r²SCAN molecular dynamics run on bare α-Al2O3(1-102), recoil ejection of O from the surface, individual trajectory of oxygen recoiling perpendicularly outward from the very top of the slab, initial kinetic energy 11.69 eV, 3 O–Al bonds to the surface, 0 K, 1.22 nm² cell finished: force on oxygen directed back towards the surface at 4.62 fs = 4.38 eV/Å, force on oxygen directed back towards the surface at 9.76 fs = 5.57 eV/Å, force on oxygen directed back towards the surface at 14.81 fs = 5.13 eV/Å, force on oxygen directed back towards the surface at 22.38 fs = 3.21 eV/Å, force on oxygen directed back towards the surface at 32.19 fs = 1.30 eV/Å, force on oxygen directed back towards the surface at 44.05 fs = 0.93 eV/Å
r²SCAN molecular dynamics run on initially clean Ru(0001) surface with O at a coverage of 4.0 × 10¹⁴ cm⁻², recoil ejection of O from the surface, individual trajectory of oxygen recoiling perpendicularly outward from the very top of the slab, initial kinetic energy 6.472 eV, 3 O–Ru bonds to the surface, 0 K, 0.76 nm² cell finished: force on oxygen directed back towards the surface at 6.33 fs = 4.51 eV/Å, force on oxygen directed back towards the surface at 14.24 fs = 4.44 eV/Å, force on oxygen directed back towards the surface at 25.95 fs = 1.76 eV/Å, force on oxygen directed back towards the surface at 40.03 fs = 1.03 eV/Å, force on oxygen directed back towards the surface at 64.03 fs = 0.45 eV/Å
r²SCAN molecular dynamics run on amorphous SiO2 with 4.1 Si-CH3 per nm², recoil ejection of O from the surface, kick along the outward normal to the O atom, which has 2 O-Si bonds to the surface and lies 1.86 Å below the highest atom, 1.45 nm² cell at 0 K, one trajectory after a recoil of 10.5 eV (remark: a learned potential made the glass) finished: force on oxygen directed back towards the surface at 86.98 fs = 0.03 eV/Å, force on oxygen directed back towards the surface at 107.98 fs = 0.04 eV/Å, force on oxygen directed back towards the surface at 127.48 fs = 0.01 eV/Å
r²SCAN molecular dynamics run on initially bare TiN(100), then modified (N replaced by O: 2.8 per nm²), recoil ejection of O from the surface, O atom 0.14 Å below the topmost atom, with 5 O-Ti bonds to the surface, 9.485 eV recoil along the outward surface normal, 0.71 nm² cell, 0 K, single trajectory finished: force on oxygen directed back towards the surface at 49.74 fs = 0.67 eV/Å, force on oxygen directed back towards the surface at 62.43 fs = 0.41 eV/Å